Computed values

Formula  Space group  Theory  Remark  Result
CrF6KTl2  Fm-3m, no. 225  r2SCAN+U shifted to the HSE06 gap  -  direct absorption onset at α = 10 μm⁻¹ 6.49 eV; direct absorption coefficient at 589 nm 0.00 per μm; ideal solar cell efficiency for a 0.5 μm thick absorber with direct absorption only 0.0 %
HoInSe2  R-3m, no. 166  r2SCAN+rVV10 shifted to the HSE06 gap  4f levels left out  calculated onset energy in excess of the band gap E_g 1.05 eV; direct absorption onset at α = 10 μm⁻¹ 2.70 eV; direct absorption coefficient at 589 nm 0.23 per μm; ideal solar cell efficiency for a 0.5 μm thick absorber with direct absorption only 8.3 %
CsGeHgSe3  C2/m, no. 12  r2SCAN+rVV10  -  effective mass of holes at 7° to the bc-plane normal 1.1 m0; m_h* (∥ b) 1.4 m0; effective hole mass along a direction tilted 7° from the c axis 5.6 m0
AgCo2La4  Cmcm, no. 63  r²SCAN  -  CIELAB lightness L* 80; CIELAB a* 1; color parameter b* 4; CIELAB chroma C* 4